crystal; space group; system; theory; remark; result
Li4SiO4; P-1, no. 2; neutral V_Li center (site 1 of 4), calculated in a cell of 54 atoms; DFT (PBE); -; "net spin moment of the cell 1 μB; largest spin moment on one atom 0.127 μB"
InGaAl2N4; Pm; Mg substituting for Ga, 1 in 4; DFT (PBE); doubtful; "net spin moment of the cell 0.303 μB; largest spin moment on one atom 0.023 μB"
BeZnO2; I-42d, no. 122; Ag_Zn center, site fraction 1/10; DFT (PBEsol); -; "net spin moment of the cell 1 μB; largest spin moment on one atom 0.326 μB"
YSc2InN4; P4mm; Zr substituting for Sc (site 1 of 2), 1 in 8; DFT (PBEsol); doubtful; "net spin moment of the cell 0.332 μB; largest spin moment on one atom 0.039 μB"
CrFeO3; R32; neutral Fe vacancy, 40-atom cell; DFT (PBEsol); -; "net spin moment of the cell 2.01 μB; largest spin moment on one atom 3.556 μB"
YNbO4; P2/c, no. 13; Ca_Y center, site fraction 1/4; DFT (PBE); -; "net spin moment of the cell 0.944 μB; largest spin moment on one atom 0.063 μB"
GeCrTe3; -; neutral Cr vacancy in a sheet, 30-atom cell; DFT-LDA; doubtful: the moment doesn't fit the electron count, so bands are partly filled on this k-mesh; "net spin moment of the cell 13.01 μB; largest spin moment on one atom 2.973 μB"
Cs2MnTe2; C2/c; Ba substituting for Cs, 1 in 12; DFT (PBE); doubtful; "net spin moment of the cell 0.004 μB; largest spin moment on one atom 4.104 μB"
In2Ga2PAs3; R3m, no. 160; neutral V_As center (next to 4 Ga), calculated in a cell of 32 atoms; PBEsol+D3(BJ); doubtful; "net spin moment of the cell 0.001 μB; largest spin moment on one atom 0.000 μB"
HfZrSi2O8; I-4m2, no. 119; Bi_Si center (site 1 of 2), site fraction 1/6; DFT (PBE); -; "net spin moment of the cell 1 μB; largest spin moment on one atom 0.275 μB"
LiAlO2; P41212, no. 92; Sn_Al center, site fraction 1/8; DFT (r2SCAN); -; "net spin moment of the cell 1 μB; largest spin moment on one atom 0.141 μB"
ilmenite NiTiO3; R-3, no. 148; Ta_Ti center, site fraction 1/8; DFT (PBEsol); doubtful; net spin moment of the cell 15 μB
GeSi5N8; I-4; Al substituting for Si (site 2 of 2), 20% Al; PBEsol+D3(BJ); -; "net spin moment of the cell 1 μB; largest spin moment on one atom 0.053 μB"
In3AlP2As2; R3m; Ge substituting for P (next to 1 Al and 3 In), 25% Ge; AM05; doubtful; "net spin moment of the cell 0.185 μB; largest spin moment on one atom 0.100 μB"
willemite-II Si3N4; -; neutral V_N center, calculated in a cell of 28 atoms; DFT (PBE); -; "net spin moment of the cell 1 μB; largest spin moment on one atom 0.045 μB"
Ga4Al2N3P3; P3m1; Cd substituting for Ga (site 1 of 4), 1 in 12; DFT-LDA; doubtful; "net spin moment of the cell 0.037 μB; largest spin moment on one atom 0.005 μB"